First-principles data

At the HSE06 level, Zr2Cu (I4/mmm) (r2SCAN structure) (remark: the lattice has imaginary phonons at 295 K in one or more functionals) shows a ρλ along the a axis at constant λ of 14.5 ×10⁻¹⁶ Ω m², a ρλ along the c axis at constant λ of 27.3 ×10⁻¹⁶ Ω m² and a product of bulk resistivity and electron mean free path ρ_0λ (constant λ, conductivity averaged over directions) of 17.2 ×10⁻¹⁶ Ω m². According to ωB97M-V//ωB97X-D3(BJ), gaseous PEt (name: ethylphosphorus) has a P 3p character of the vertically ionized orbital of 92 %, a H 1s character of the vertically ionized orbital of 6 % and an RMS radius of the orbital vacated by vertical ionization of 1.5 Å. At the HSE06-D3(BJ)//r²SCAN+rVV10 with a CCSD(T) cluster correction level, the etch step (*Ge)SiH2F + H2O(g) → *GeH + SiH2F(OH)(g) (H2O breaking the last Si-Ge back bond) on (111) surface of germanium with every outermost atom terminated by a single hydrogen atom (1.25 nm² cell) (remark: not checked against measurements) shows a pre-reaction adsorption energy (negative = favorable) of -0.23 eV, a relative energy of the separated products (separated reactants = 0) of -0.71 eV, a ΔE (separated reactants → adsorbed products) of -0.95 eV and a desorption energy E_des of the volatile product of 0.24 eV. According to LDA, polar orthorhombic (Pca21) ZrO₂ with Ca on 3.12% of the cation sites and Mo on 3.12% of the cation sites (stress-free, one quasi-random Zr30CaMoO64 cell, single domain, axis 1 the long one and 3 along the polarization as counted from fluorite) (remark: not checked against measurements) has a d33 piezoelectric coefficient of -3.6 pm/V, a d31 piezoelectric coefficient of -1.8 pm/V, a d32 piezoelectric coefficient of -2.8 pm/V, a d15 piezoelectric coefficient of -2.2 pm/V, a d24 piezoelectric coefficient of 9.8 pm/V and a thin-film piezoelectric coefficient d33,f along c, substrate-clamped of -5.15 pm/V. At the r²SCAN on r²SCAN+rVV10 geometries level, an N atom (in C6H16HfN2; bonded to 2 C and Hf, and to Hf of the surface) of the adsorbed product of the step O-H* + O-Hf(NEtMe)3* → (O)2Hf(NEtMe)2* + HNEtMe (earlier: Hf(NEtMe)4 binds at O-H and loses NEtMe as HNEtMe) on (1̄11)-oriented monoclinic HfO₂ after surface hydroxylation (2.3 × 10¹⁴ terminal and 2.3 × 10¹⁴ bridging OH groups/cm²) (coverage 0.76 per nm²) (remark: the product may have lower forms) shows a ground-state partial charge on N from Bader analysis of -1.32 e, a Q_Bader of N (final state, incl. core-hole charge) of -1.21 e and a gain in QTAIM electron population of the adsorbate due to the core hole (exaggerates the charge transfer) of 0.24. According to scalar-relativistic LDA, a pair of neutral K and In atoms in vacuum (lowest electronic state found, relative to the separate atoms) (remark: not checked against measurements) has an interaction energy ΔE_int at 1.2 Å of 67.05 eV, an interaction energy ΔE_int at 1.3 Å of 46.21 eV, an interaction energy ΔE_int at 1.4 Å of 31.92 eV, an interaction energy ΔE_int at 1.5 Å of 22.13 eV, an interaction energy ΔE_int at 1.6 Å of 15.41 eV and an interaction energy ΔE_int at 1.8 Å of 7.549 eV. At the r²SCAN ΔSCF on r²SCAN+rVV10 geometries level, a surface Cu atom (bonded to 9 Cu, and to S of the adsorbate; 0.1 Å above the adsorbate-free surface's top heavy atom) beside intact adsorbed BuSH on clean Cu(111) (coverage 1.14 per nm²) (remark: its lab check passed, but had no case like this) shows a BE(Cu 2p3/2) relative to the Fermi edge with single-line experimental calibration of 932.79 eV, a Cu 2p3/2 BE shift from the substrate signal of -0.01 eV, a Cu 2p3/2 BE shift from the substrate line (initial-state part only) of 0.05 eV and a Cu 2p3/2 final-state shift vs. the substrate line of -0.06 eV. According to r²SCAN-D4//PBE0-D3(BJ), the gas-phase reaction WI6 → WI5 + I has a ΔH_diss(298 K) of the bond of 77.4 kJ/mol. According to r²SCAN on HSE06 geometries, Hᵢ in zincblende Si₀.₅Ge₀.₅ (F4̄3m) (an ordered alloy, charge 0, spin 1/2, about C3v symmetry, nucleus: Si with 4 Ge at 2.40 to 2.41 Å, 6.11 Å from the atom with the most spin, mean of 3 alike) (remark: this charge is never the stable one; probably depends on the cell's size; sensitive to the k-mesh; the isotropic part lacks core polarization) has an A_iso(²⁹Si) of -3.04 MHz and an axial component b of the ²⁹Si hyperfine tensor (A∥ = a + 2b) of -1.28 MHz. According to RPBE//rev-vdW-DF2, the reaction star-C4* → CCC* + C* on Al/Co-terminated CoAl(110) (star-C4: three bare carbon atoms around a fourth) (remark: the program warned about an electronic state) has an energy barrier for the surface reaction from the adsorbed initial state of 0.67 eV. According to HSE06 on r²SCAN geometries, an O atom (bonded to 2 In and 1 Ga at 1.94 to 2.14 Å) in amorphous In-Ga-Zn-O (In:Ga:Zn = 1:2:1) (defect-free, quenched sample 3) (remark: such values missed their lab check; a learned potential made the glass) has a ¹⁷O NMR quadrupolar coupling parameter C_Q of 3.11 MHz. At the harmonic transition-state theory on optB88-vdW//rev-vdW-DF2 level, the bond scission of adsorbed SiH₃SiH₂SiH₂ that gives SiH₃SiH₂* and SiH₂* on Si-terminated WSi₂(112) with the tetragonal crystal structure (remark: the same calculation in rev-vdW-DF2 missed its lab check on barriers) shows a log10 of the forward rate constant in s⁻¹ at 200 °C of 4.9, a log10 of the forward rate constant in s⁻¹ at 300 °C of 6.3, a log10 of the forward rate constant in s⁻¹ at 400 °C of 7.2 and a 300 °C reverse rate constant per site at unit coverages, log10(k/s⁻¹) of 2.1. According to ωB97X-D3(BJ), gaseous BH(OH2) (name: aquahydridoboron) (remark: a structure keeps a stray imaginary mode; the neutral has a lower form) has a Hirshfeld charge of the boron atom of -0.23 e, a Hirshfeld charge q of the H atom bonded only to the central B of -0.11 e and a Hirshfeld charge on the aqua ligand of 0.33 e. At the ωB97M-V//ωB97X-D3(BJ) level, the gas-phase dissociative ionization e⁻ + MoCpCl → MoCp + Cl⁺ + 2 e⁻ (remark: not checked against measurements) shows a 0 K thermochemical threshold energy of 18.29 eV. According to PBEsol, Be-doped rock-salt MgO (2 Be replacing Mg in 16 formula units) (one quasi-random cell, stress-free, space group Cm, pseudocubic axes a ≤ b ≤ c, single domain at 0 K and fixed strain) (remark: the same calculation in r2SCAN+rVV10 missed its lab check; r2SCAN+rVV10 misses the rise in permittivity seen in real (Be,Mg)O films) has a lowest principal static k-value of 9.72, an intermediate principal static dielectric constant of 10.4 and a highest principal value of the static permittivity tensor of 10.9. At the DD-RSH-CAM level, Cr on Sc's site in cubic Sc2O3 (Ia-3) (on the 8a site with 6 O neighbours at a mean 2.12 Å) (remark: this method missed its lab check on levels) shows a ZPL position for hole capture by a center of charge -1 of 5.41 eV, a reorganization energy for hole capture by the q = -1 defect of 1.75 eV, a mean phonon energy E_ph for capture of a hole by the -1 charge state of 60 meV, a lower-bound estimate of the Huang–Rhys parameter S for hole trapping in charge state -1 of 29.2, a classical hole capture barrier (q = -1) of 1.90 eV and a vertical emission energy for radiative hole capture by the -1 state of 3.65 eV.